Simulation summary

With r2SCAN meta-GGA, we obtain for cubic PmPtBi in F-43m a mean atomic volume of 26.2 A^3/atom.
With r2SCAN+U, we obtain for dittmarite-type KMnPO₄·H₂O a density of 2.99 g cm⁻³.
Calculations on orthorhombic MoRe₃Co₂P₃ in Amm2 (ISPIN = 1) with r2SCAN meta-GGA yield a calculated energy gap of 0.00 eV.
Calculations on tetragonal MgBe₃H₈ in P-4 with HSE06 hybrid DFT yield a calculated energy gap of 5.67 eV.
Calculations on tetragonal MoAuAl in P4₁22 with r2SCAN meta-GGA yield a formation energy of -0.05 eV atom⁻¹.
Calculations on Cr2O2(CO3) in C2/c with r2SCAN meta-GGA yield a mean atomic volume of 9.3 A^3/atom.
Calculations on monoclinic Na₄CuMn₅O₁₀ in C2/m with r2SCAN meta-GGA yield a max. atomic moment of 3.23 Bohr magnetons, a μ_0M of 0.00 T and an energy of the lowest non-ferromagnetic order relative to the ferromagnetic state of -68 meV per magnetic atom.
Calculations on rhombohedral Sr₇Ni₂O₁₂ in R32 with HSE06 hybrid DFT yield a density of 5.08 g cm⁻³.
Calculations on Tl3SbO3 in P31m with rev-vdW-DF2 yield a formation energy of -0.85 eV atom⁻¹.
Calculations on Ba3CdTiN4 in P4/nmm with r2SCAN meta-GGA yield a mean atomic volume of 20.1 A^3/atom.
Calculations on trigonal Rb₃ScV₂O₈ in P-3m1 with r2SCAN+rVV10 yield a density of 3.91 g cm⁻³, an E_hull (compound itself excluded from the hull) of -32 meV atom⁻¹ and a cohesive energy (E_coh) of 5.62 eV atom⁻¹.
Calculations on tetragonal Ba₂LaBiO₆ in I4/m with r2SCAN meta-GGA yield a density of 7.00 g cm⁻³ and an E_hull (compound itself excluded from the hull) of -80 meV atom⁻¹.
Calculations on rhombohedral Cs₂Co₂O₅ in R32 with r2SCAN+U+rVV10 yield a density of 3.96 g cm⁻³.
Calculations on orthorhombic Ni₄CrCl₁₀ in Pnnm with r2SCAN+U+rVV10 yield a mean atomic volume of 19.5 A^3/atom.
With r2SCAN meta-GGA, we obtain for monoclinic BaRh₂Ge₂ in P2₁/c a net magnetic moment μ of 0.00 μB per atom.
Calculations on 1T-LiTiSe₂ with r2SCAN+rVV10 yield a mean atomic volume of 18.5 A^3/atom.
Calculations on hexagonal LaRhSb in P6₃/mmc with r2SCAN meta-GGA yield a mean atomic volume of 25.1 A^3/atom.
With r2SCAN meta-GGA, we obtain for monoclinic V₃MnOs₂Be₂ in C2 a density of 10.46 g cm⁻³, a cohesive energy (E_coh) of 5.41 eV atom⁻¹ and a DOS at E_F of 0.47 per eV per atom.
Calculations on rhombohedral CoOsF₆ in R-3 with r2SCAN+U yield a mean atomic volume of 12.7 A^3/atom.
With r2SCAN meta-GGA, we obtain for hexagonal GdRh₃ in P6₃/mmc a formation energy of -0.56 eV atom⁻¹.
Calculations on orthorhombic LiMg₂AlF₈ in Cmm2 with QSGW with the vertex yield a QP energy gap at the vertex-corrected QSGW level of 14.28 eV and a minimum vertical gap E_g,dir at the vertex-corrected QSGW level of 14.28 eV.
Calculations on orthorhombic Sr₂Be₂SbAs₃ in Imm2 with DFT (PBE) yield a formation energy of -0.62 eV atom⁻¹.
Calculations on orthorhombic BaCoSi₂O₆ in Cmme with r2SCAN+U (remark: the magnetic order is undecided) yield a max. atomic moment of 2.55 Bohr magnetons, a μ_0M of 0.00 T and an energy of the lowest non-ferromagnetic order relative to the ferromagnetic state of 0.0 meV per magnetic atom.
Calculations on tetragonal Nd₂SnO₂ in I4/mmm with r2SCAN meta-GGA yield a density of 6.44 g cm⁻³ and a DOS at E_F of 0.335 per eV per atom.